DFT results

Q: What does PW6B95-D3(BJ)//ωB97X-D3(BJ) give for the reactant complex of the gas-phase protolysis RuO(NH2)2F2 + NH3 → RuO(NH2)3F + HF (singlet) (remark: not checked against measurements)?
A: The enthalpy at 298 K relative to the separated reactants is -23.8 kJ/mol.

Task: estimate the PW6B95-D3(BJ)//ωB97X-D3(BJ) result for the product complex of the gas-phase protolysis W((CH3)3CN)2(N(CH3)2)2 + HCOOH → W((CH3)3CN)2(N(CH3)2)(HCOO) + HN(CH3)2 (2S+1 = 1) (remark: not checked against measurements).
Answer: enthalpy at 298 K relative to the separated reactants -107.8 kJ/mol

Task: estimate the PBE0-D3(BJ)//ωB97X-D3(BJ) result for the reactant-side complex (gas-phase silylation, AlF3 + Si2Cl6 → Al(SiCl3)F2 + SiCl3F) (2S+1 = 1) (remark: not checked against measurements).
Answer: enthalpy at 298 K relative to the separated reactants -49.7 kJ/mol

Task: estimate the PBE0-D3(BJ)//ωB97X-D3(BJ) result for the reactant complex of the gas-phase oxidative addition Ir(hfac)(CO) + CH3OH → IrH(CH3O)(hfac)(CO) (singlet; hfac: hexafluoroacetylacetonate) (remark: not checked against measurements).
Answer: enthalpy at 298 K relative to the separated reactants -151.0 kJ/mol